First-principles data

formula, case, theory, remark, result
amorphous SiO2 with 4.1 OH/nm², "reaction CF3COOH → O2CCF3* + H* (opening one of the surface's Si-O bonds), 1.45 nm² cell, gas at 10 Pa", transition-state theory on optB88-vdW//r2SCAN+rVV10, "r2SCAN+rVV10 missed its lab check on sticking probabilities; a lower path may exist; one patch of a glass that a learned potential made; the product can fall back, so it assumes a further step that takes 1 s; the slab has a lower form; with estimated vibrations", "log10 of the net rate per site in s⁻¹ at 150 °C, ignoring competing reactions -8.2; log10 of the net rate per site in s⁻¹ at 250 °C, ignoring competing reactions -9.3; log10 of the net rate per site in s⁻¹ at 350 °C, ignoring competing reactions -10.2; log10 of the net rate per site in s⁻¹ at 450 °C, ignoring competing reactions -10.9"
InGaZnO4 in a low-density amorphous state at 5.53 g/cm³, "O atom (bonded to 1 In and 2 Zn at 1.88 to 2.15 Å), defect-free, quenched sample 2", HSE06 on r2SCAN geometries, such values missed their lab check; a learned potential made the glass, ¹⁷O NMR quadrupolar coupling parameter C_Q 1.82 MHz